{"compound": "amorphous InGaZnO4 with a low mass density of 4.75 g cm⁻³", "system": "O atom (neighbours Ga at 1.82 Å (which has 4 O), In at 2.10 Å (4 O), In at 2.23 Å (5 O); 3.16 Å from the defect) at an O vacancy (charge +2; the missing O was bonded to 1 In and 2 Zn; nearest metals In at 2.3 Å, Zn at 2.5 Å, Zn at 2.8 Å, Ga at 3.2 Å and Ga at 3.4 Å)", "method": "LAK with a full core hole on r²SCAN geometries", "remark": "such values missed their lab check; a learned potential made the glass", "shift of the onset of the O K-edge absorption (relative to the same atom without the defect) [eV]": -0.99, "shift of the centroid of the O K-edge absorption (relative to the same atom without the defect) [eV]": -0.08}